## H interstitial in amorphous In-Ga-Zn-O (In:Ga:Zn = 3:1:1), structure 7, 168 atoms per cell
HSE06 results
remark: a learned potential made the glass; the activation energy is too high, to judge by measurements
long-range migration barrier from the lowest-energy site, charge state +1: 1.27 eV

## the fifth transition state in the aqueous cleavage of the Si-N bond of Si(NH2)3-NHSiF3 (a cluster model of silicon nitride) by HF with H3O⁺, 3 further explicit waters, etchant at 1 mol/L, its parts already together, associative path; at this point: 2 H transfers
B3LYP-D4/C-PCM results
distance between the central Si and the leaving N: 2.046 Å
imaginary-mode frequency νi (magnitude): 963 1/cm

## bare α-Al2O3(0001), surface Al atom (bonded to 3 O, and to Cl of the adsorbate; 0.3 Å above the adsorbate-free surface's top heavy atom) beside reacted SiCl4 (split into Cl3Si (on Al and O) and Cl (on Al)), coverage 0.73 per nm²
PBEsol ΔSCF on r²SCAN+rVV10 geometries results
remark: its lab check passed, but had no case like this; other products may be lower
XPS chemical shift of Al 2p3/2 from the substrate component: 0.30 eV

## inward diffusion of H at the stepped Ru(10-15) surface, 1.0 H atoms/nm², from its most stable site on the surface to that up to 2.15 Å deep, no tunneling
rev-vdW-DF2 + harmonic transition-state theory results
log10 of the rate coefficient in 1/s at 200 °C: -1.0
log10 of the rate coefficient in 1/s at 300 °C: 1.4
log10 of the rate coefficient in 1/s at 400 °C: 3.1

## the gas-phase dissociative electron attachment e⁻ + TeI2 → TeI + I⁻
PBE0-D3(BJ)//ωB97X-D3(BJ) results
remark: not checked against measurements
minimum energy thermochemically required for the reaction at 0 K: -1.39 eV

## amorphous Ga-Zn mixed oxide with a molar Ga-to-Zn ratio of 2:1, O atom (of a hydroxyl; neighbours Ga at 1.98 Å (which has 4 O), Zn at 2.04 Å (4 O), Zn at 2.05 Å (4 O); H at 0.974 Å; 0.97 Å from the defect) at an O vacancy holding two H (charge +2; as one H on metal and a hydroxyl; the missing O was bonded to 3 Ga; nearest metals Ga at 1.6 Å, Ga at 2.0 Å, Ga at 2.3 Å, Zn at 3.1 Å and Ga at 3.2 Å)
LAK ΔSCF on r²SCAN geometries results
remark: a learned potential made the glass; without the cell's charged background, about 0.2 eV higher per unit of positive charge
O 1s core-level shift (CLS) from the mean O binding energy in the pristine film: 2.14 eV

## a-InGaZnO (In:Ga:Zn = 2:3:1), O atom (bonded to 3 Ga; 2.69 Å from the defect) at an O vacancy holding one H (charge -1; as H on metal; the missing O was bonded to 1 In and 2 Ga; nearest metals Ga at 2.0 Å, In at 2.1 Å, Ga at 2.2 Å, Ga at 2.6 Å and Ga at 3.4 Å)
r2SCAN results
remark: such values missed their lab check; a learned potential made the glass; it may ionize in a larger cell; metals trap two of the electrons, and in HSE06 such forms are almost never as stable as charge +1
electric quadrupole coupling constant C_Q of the O-17 nucleus: 5.20 MHz
electric field gradient asymmetry parameter: 0.61

## gas-phase reaction InMe2(NEt2) → InMe(NEt2) + Me
ωB97M(2)//PBE0-D3(BJ) results
remark: not checked against measurements
bond-breaking enthalpy at 298 K: 270.5 kJ mol⁻¹

## wurtzite GaN, Cu_i, q = +1
r²SCAN + T-matrix results
remark: not checked against measurements; the defect's scattering is probably a little low; a weak resonance can come from the cell's size
phonon-scattering resonance frequency f_res: 2.7 THz

## β-Si3N4, nearest-neighbor C_Si–Al_Si pair, charge 0, spin 1/2, about C1 symmetry, nucleus: Al with 4 N at 1.81 to 1.93 Å, part of the defect, 3.33 Å from the atom with the most spin
DD-PBE0 on HSE06 geometries results
aluminum-27 nuclear quadrupole coupling eQV_zz/h: 5.64 MHz
spin density integrated over the atom's Voronoi cell: -0.001 electrons

## α-cristobalite SiO2(101) with OSiMe3 and OH coverages of 2.4 and 2.4 nm⁻², Al atom (bonded to 3 C, and to O of the surface) of intact adsorbed AlEt3, surface coverage 0.61 nm⁻²
PBEsol ΔSCF on r²SCAN+rVV10 geometries results
remark: its lab check passed, but had no case like this; one of several forms of this termination; its calibration, in a metal, may not carry over
Al 2p3/2 core-electron binding energy (CEBE) from the adsorbate-free substrate's vacuum level on a scale anchored to one measured line: 76.81 eV

## bare Cu(100), ordered monolayer of the amine C4H11N (R-NH2 → RNH2*, R = butyl), 5.26 molecules per nm², 2 per cell
rev-vdW-DF2 results
gauche defect count of the molecular tails: 0 per cell
average number of bonds to the surface: 1 per molecule
bond length ⟨r(N_mol–Cu_surf)⟩: 2.18 Å